compound, symmetry, case, theory, remark, formation energy [eV]
Zr₄AlN₃, P6₃/mmc, "neutral N vacancy (site 1 of 2), 48-atom supercell, elemental reference states", HSE06, doubtful: it includes the strain energy of another functional's geometry, 3.49